[LAK on r2SCAN geometries] InGaZnO₄ in the amorphous state, O atom (bonded to 1 In, 1 Ga and 1 Zn; to 2 In, 1 Ga and 1 Zn without the defect; 1.71 Å from the defect) at interstitial H (charge -1; as a hydroxyl; nearest metals Zn at 2.4 Å, Zn at 2.5 Å, Zn at 2.6 Å, In at 2.6 Å and Ga at 2.8 Å) (remark: such values missed their lab check; a learned potential made the glass; it may ionize in a larger cell; metals trap two of the electrons, and in HSE06 such forms are almost never as stable as charge +1): quadrupole coupling C_Q of ¹⁷O = 3.71 MHz